Calculated properties

We ran PBEsol+U on VZnAgO₄ [I4̄] and found that its atomic volume is 15.0 Å³/atom.
When CuNiRhHf [Pmmm] is calculated with WC (remark: without LO-TO splitting), the highest Γ-point phonon frequency is 250 cm⁻¹.
When Al₅GaPAs₅ [P3m1] is calculated with DFT (PBEsol), the lowest optical-branch frequency at the BZ center (negative for an imaginary mode) is 41.48 cm⁻¹.
When HfSnS4 [P3m1] (+4.5% uniaxial strain along [1-100]) is calculated with SCAN0, the calculated direct band gap is 3.542 eV.
We ran r2SCAN meta-GGA on Ga3AlN4 [P-43m] (+2.4% biaxial strain in the (001) plane) and found that its strain energy is 10.54 meV/atom and its average in-plane stress (σ_xx + σ_yy)/2 (tensile > 0) is 6.049 GPa.
We ran HISS+SOC on AlGa₄N₄As [I4̄m2] and found that its calculated band gap E_g is 0.00 eV.
When TlAsF₄ [C2] is calculated with SevenNet-l3i5 (machine-learned potential), the formation enthalpy is -2.11 eV/atom.
When GaAg₂BSSe₃ [P1] is calculated with PET-OMat-S (machine-learned potential), the atomic volume is 21.7 Å³/atom.
When Ta₃As [Pm3̄n] is calculated with r2SCAN meta-GGA, the calculated band gap E_g is 0.00 eV.
We ran DFT-LDA on AlGa₂InN₂As₂ [Pm] and found that its density of states within about 0.2 eV of the Fermi energy is 0.171 states/eV per atom.
We ran HSE06 hybrid DFT on HfNbTi2N2 [Pm] (on the lattice of HfZrTi2N2) and found that its calculated band gap E_g is 0.00 eV.
We ran HSE06 hybrid DFT on RbBiTe2 [R-3m] and found that its calculated band gap E_g is 1.56 eV.